Computed values

## cubic BAs, interstitial Zr diffusion, path: the lowest for long-range travel, charge 0
DFT (r2SCAN) results
remark: a doubtful electronic state; it may have changed its form; not checked against measurements
diffusion barrier for the most favourable orientation under uniaxial [110] loading, strain -1%: 2.392 eV
diffusion barrier for the most favourable orientation under uniaxial [110] loading, strain +1%: 2.264 eV